First-principles data

Task: estimate the RPBE result for the (2-1-12) surface of RhTi3Se6 (P-31m).
Answer: RPBE-calculated hydrogen adsorption energy ΔE_H* -0.09 eV

Q: What does RPBE give for the Ni6HgIn(10-10) surface (P-6m2, No. 187) (remark: relaxed again to a volume 8% larger than its try's)?
A: The RPBE-calculated hydrogen adsorption energy ΔE_H* is -0.46 eV, the ΔE_ads(OH) at the RPBE level is 0.24 eV and the energy of adsorption of H minus that of OH using the Hammer–Hansen–Nørskov revised PBE (RPBE) functional is -0.70 eV.

Q: What does RPBE give for the Y4BiSb3(1 0 0) surface (Pm-3m, No. 221) (slab: large)?
A: The RPBE-calculated hydrogen adsorption energy ΔE_H* is 0.85 eV, the ΔE_ads(CO) at the RPBE level is -0.46 eV and the energy of adsorption of H minus that of CO using the Hammer–Hansen–Nørskov revised PBE (RPBE) functional is 1.31 eV.

Task: estimate the RPBE result for the (100) surface of TiCu5In2 (P4/mmm) (slab: large).
Answer: RPBE-calculated hydrogen adsorption energy ΔE_H* -0.37 eV

Q: What does RPBE give for the (001) surface of orthorhombic CuS (Cmcm) (slab: large)?
A: The RPBE-calculated hydrogen adsorption energy ΔE_H* is -0.35 eV.

Task: estimate the RPBE result for the (11-22) surface of Pd6Ge2Bi (P-62c).
Answer: RPBE-calculated hydrogen adsorption energy ΔE_H* -0.28 eV

Task: estimate the RPBE result for the Pd2Pt2Cu5Au11(0 0 1) surface (C2/m, No. 12) (slab: large).
Answer: RPBE-calculated hydrogen adsorption energy ΔE_H* 0.22 eV, RPBE-calculated oxygen adsorption energy ΔE_O* 2.10 eV and hydrogen adsorption energy minus oxygen adsorption energy calculated with the RPBE functional -1.88 eV

Task: estimate the RPBE result for the Ta7MoSi16(3 1 1) surface (P222, No. 16).
Answer: RPBE-calculated hydrogen adsorption energy ΔE_H* -0.20 eV, RPBE-calculated nitrogen adsorption energy ΔE_N* -0.75 eV and hydrogen adsorption energy minus nitrogen adsorption energy calculated with the RPBE functional 0.55 eV

Q: What does RPBE give for the Ni3In2Sb(0001) surface (P6/mmm, No. 191) (slab: large)?
A: The RPBE-calculated hydrogen adsorption energy ΔE_H* is -0.48 eV, the RPBE-calculated chlorine adsorption energy ΔE_Cl* is -0.60 eV and the hydrogen adsorption energy minus chlorine adsorption energy calculated with the RPBE functional is 0.12 eV.

Q: What does RPBE give for the MoGaAl(0 0 1) surface (I4_1/amd, No. 141)?
A: The RPBE-calculated hydrogen adsorption energy ΔE_H* is -0.19 eV.

Task: estimate the RPBE result for the LiPt8Cu15(1 1 3) surface (Fmmm, No. 69).
Answer: RPBE-calculated hydrogen adsorption energy ΔE_H* -0.42 eV, ΔE_ads(OH) at the RPBE level 0.01 eV and energy of adsorption of H minus that of OH using the Hammer–Hansen–Nørskov revised PBE (RPBE) functional -0.43 eV

Task: estimate the RPBE result for the (011) surface of IrPtGe2 (P21/m) (slab: large).
Answer: RPBE-calculated hydrogen adsorption energy ΔE_H* -0.18 eV, RPBE-calculated sulfur adsorption energy ΔE_S* -0.51 eV and hydrogen adsorption energy minus sulfur adsorption energy calculated with the RPBE functional 0.33 eV

Task: estimate the RPBE result for the Ni7RhAs7Se8S(0 1 -1) surface (P1, No. 1) (slab: large).
Answer: RPBE-calculated hydrogen adsorption energy ΔE_H* 0.22 eV, RPBE-calculated sulfur adsorption energy ΔE_S* 0.20 eV and hydrogen adsorption energy minus sulfur adsorption energy calculated with the RPBE functional 0.02 eV

Q: What does RPBE give for the LiNiGe(0001) surface (P6_3/mmc, No. 194)?
A: The RPBE-calculated hydrogen adsorption energy ΔE_H* is 0.13 eV.

Task: estimate the RPBE result for the Ru5H(1 0 0) surface (C2/m, No. 12).
Answer: RPBE-calculated hydrogen adsorption energy ΔE_H* 0.15 eV

Task: estimate the RPBE result for the Ag2NiFeSe4(0 0 1) surface (I-4, No. 82) (slab: large).
Answer: RPBE-calculated hydrogen adsorption energy ΔE_H* -0.04 eV